Computed values

crystal  system  method  remark  transition-state Hf–S distance (reacting atoms) [angstrom]  transition-state Hf–Cl distance (reacting atoms) [angstrom]  transition-state Cl–W distance (reacting atoms) [angstrom]
W(110) (clean surface)  reaction [S]* + HfCpCl3 → Cl* + [S]Hf(C5H5)Cl2* (HfCpCl3 = trichloro(cyclopentadienyl)hafnium) at a full inhibitor layer of butanethiol (bound by BuSH → C4H9* + S* + ½ H2; 2.7 per nm²), supercell area of 1.48 nm²  r²SCAN+rVV10  an unconfirmed saddle  2.80  3.28  2.50